DFT results

Within r2SCAN, tetragonal PtAgAu2 [#123] is found to have a per-atom electron population of the occupied Pt(5d) states of 9.2, a DOS-weighted average of E − EF over occupied Pt 5d states of -2.54 eV, a per-atom electron population of the occupied Ag(4d) states of 9.9, a DOS-weighted average of E − EF over occupied Ag 4d states of -4.59 eV, a per-atom electron population of the occupied Au(5d) states of 9.7 and a DOS-weighted average of E − EF over occupied Au 5d states of -4.32 eV. Within r2SCAN, La2PdCu3 [Pmm2] is found to have a volume-normalized absorption cross section of a small nanosphere in water (400–700 nm) of 21 μm²/μm³ and a volume-normalized absorption cross section of a small nanosphere in water (700–1350 nm) of 5.2 μm²/μm³. Ni3Mn3S8 [R-3m] was studied in r2SCAN, where its bare plasma frequency ωpl equals 2.48 eV, its root-mean-square Fermi velocity equals 3.04 ×10⁵ m/s, its λ × ρ0 equals 27.1 ×10⁻¹⁶ Ω m², its minimum plasma frequency equals 2.42 eV, its largest intraband plasma frequency equals 2.50 eV and its best-axis ρλ equals 26.7 ×10⁻¹⁶ Ω m². Within r2SCAN, tetragonal Mg4PdSn3 [#123] is found to have a ΔHf of -0.24 eV atom⁻¹. tetragonal Pt6AlSn [#123] was studied in r2SCAN, where its 11 component of the elastic stiffness tensor in Voigt notation equals 325 GPa, its 12 component of the elastic stiffness tensor in Voigt notation equals 193 GPa, its 13 component of the elastic stiffness tensor in Voigt notation equals 184 GPa, its 33 component of the elastic stiffness tensor in Voigt notation equals 322 GPa, its 44 component of the elastic stiffness tensor in Voigt notation equals 88.2 GPa and its 66 component of the elastic stiffness tensor in Voigt notation equals 95.3 GPa. Within r2SCAN, tetragonal SrAg2Zn2 [#129] is found to have a ΔHf of -0.21 eV atom⁻¹. orthorhombic LaNi5P3 [#63] was studied in r2SCAN, where its ΔHf equals -0.86 eV atom⁻¹. orthorhombic MgHfZnIn [#47] was studied in r2SCAN, where its per-atom electron population of the occupied Hf(5d) states equals 3.7, its DOS-weighted average of E − EF over occupied Hf 5d states equals -1.78 eV, its per-atom electron population of the occupied Zn(3d) states equals 9.9, its DOS-weighted average of E − EF over occupied Zn 3d states equals -7.26 eV, its per-atom electron population of the occupied In(5s) states equals 1.3 and its DOS-weighted average of E − EF over occupied In 5s states equals -6.19 eV.